Simulation summary

Crystal; Case; Method; Remark; Result
the aqueous equilibrium [Mn(H2O)6]³⁺ + H3SiO4⁻ ⇌ [Mn(H3SiO4)(H2O)5]²⁺ + H2O; ligand, in any protonation state: silicate; LC-ωPBE-D3(BJ)/SMD//B3LYP-D4 with no outer waters; "the same calculation in ωB97M-V/SMD missed its lab check; the method's mean absolute error on like measurements is 10.4 log units"; log10 of the complex formation constant at 25 °C 27.1
intermediate of the gas-phase ligand exchange Ti(N(CH3)2)2Cl2 + AlH3 → TiH(N(CH3)2)2Cl + AlH2Cl; singlet state, after bond formation but before bond cleavage; ωB97X-D3(BJ); -; "S_rel (298 K, 1 bar, separated reactants as zero) -163.1 J/(mol K); bond length d_Ti–Al of the additional bond between the two reacting species 2.95 Å; bond order (Mayer) of the additional Ti···Al bonding interaction between the reactants 0.20; overall charge on the first reactant's atoms by Hirshfeld (stockholder) partitioning 0.11 e"
individual Sn atom on the (110) surface of Rh; -; RPBE; the same calculation in r2SCAN+rVV10 missed its lab check on metal adatoms; adsorption energy referenced to the isolated gas-phase atom (negative if bound) -4.663 eV
a-InZnO (In:Zn = 5:1); O atom (neighbours Zn at 2.03 Å (which has 5 O), In at 2.20 Å (5 O), In at 2.23 Å (5 O), In at 2.32 Å (6 O)), quenched structure 4, no defects, broadening of 1 eV, energy axis shifted so the ZnO peak matches experiment; LAK with a full core hole on r²SCAN geometries; "such values missed their lab check; a learned potential made the glass"; "onset energy of the oxygen K-edge NEXAFS spectrum at the 0.25 Mb level 531.07 eV; centre of gravity of the oxygen K-edge X-ray absorption spectrum over 528–548 eV 538.04 eV; energy of the 1st of 4 peaks in the oxygen K-edge X-ray absorption spectrum 532.8 eV; energy of the 2nd of 4 peaks in the O K-edge XANES 535.9 eV; O K-edge XAS peak energy E_peak (3rd of 4) 538.5 eV; O K-edge NEXAFS peak position (4th of 4) 542.6 eV"